Within r2SCAN ΔSCF on r2SCAN+rVV10 geometries, a surface Pt atom (bonded to H and 9 Pt, and to 2 B of the adsorbate; 0.2 Å above the adsorbate-free surface's top heavy atom) beside reacted B2H6 (split into B2H3 (on Pt) and 3 × H (on Pt)) on pristine Pt(111) (θ = 0.94 nm⁻²) (remark: its lab check passed, but had no case like this; other products may be lower) is found to have a Pt 4f7/2 binding energy (referenced to the Fermi level, calibrated to one measured line) of 72.10 eV, an EB(Pt 4f7/2) − EB(substrate Pt 4f7/2) of 1.04 eV, an initial-state component of the Pt 4f7/2 binding energy shift with respect to the substrate line of 0.53 eV and a final-state contribution to the Pt 4f7/2 core-level shift relative to the substrate peak of 0.51 eV.